Q: What does harmonic transition-state theory on RPBE//rev-vdW-DF2 give for the loss of one I atom from adsorbed CH3CH2I to the Ir(111) surface, leaving C2H5* and I*, at a CO precoverage of 7.8 per nm² (A = 1.03 nm²) (remark: the layer rearranges into a higher form than its reference, and a lower one may exist; the barrier may be too high, as the path starts above the reactants' lowest state; further bonds break past the saddle)?
A: The log10 of the backward rate constant in s⁻¹ (300 °C, per site at unit coverages) is 1.7.